First-principles data

| compound | system | theory | remark | thermodynamically stable charge state with EF at the 4H-SiC valence band maximum [e] | stable defect charge in the n-type limit (EF = E_CBM) of 4H-SiC [e] |
|---|---|---|---|---|---|
| C vacancy near the interface of a SiO₂ layer on 4H-SiC(112̄0) | in 4H-SiC, 0.7 Å from interface 1, site coordinated by 4 Si | HISS | one site in one model; shallow levels aren't counted; the defect moves or rebonds away from this site; includes a wider rearrangement of the stack | 2 | -2 |
| Si vacancy near the interface of an Al₂O₃ layer on 4H-SiC(0001) | Al₂O₃/4H-SiC(0001) (Si face) interface 1, site in the 4H-SiC 3.3 Å from the interface, 4 C neighbours | HSE06 | one site in one model; shallow levels aren't counted; the defect moves or rebonds away from this site | 2 | -3 |